Calculated properties

r2SCAN meta-GGA run on Sn_Ru substitutional defect in amorphous Ru50Ta50, site-averaged (remark: this method missed its lab check; a learned potential made the glass; only 1 site gave a value; sites were chosen for an easy hop of the host's atom) finished: difference in vacancy-mediated diffusion activation energy from Ru self-diffusion, taken as barrier difference less vacancy binding energy = -0.76 eV
r2SCAN meta-GGA run on Ir on Ru's site in amorphous Ru50Zr50, mean over sites (remark: this method missed its lab check; a learned potential made the glass; sites were chosen for an easy hop of the host's atom) finished: difference in vacancy-mediated diffusion activation energy from Ru self-diffusion, taken as barrier difference less vacancy binding energy = 0.11 eV